Calculated properties

1. wurtzite AlN (P63mc), Ge on Al's site next to a vacancy of N, charge -3, spin 1/2, about Cs symmetry: PBEsol on HSE06 geometries combined contribution of all aluminum atoms to the net spin magnetisation 0.29 electrons, combined contribution of all germanium atoms to the net spin magnetisation 0.34 electrons, combined contribution of all nitrogen atoms to the net spin magnetisation 0.37 electrons
2. alpha-Al2O3 (#167), Cd_Al center, spin-1/2 center with charge 0 and roughly C1 symmetry: HSE06 combined contribution of all aluminum atoms to the net spin magnetisation -0.02 electrons, combined contribution of all cadmium atoms to the net spin magnetisation 0.14 electrons, combined contribution of all oxygen atoms to the net spin magnetisation 0.88 electrons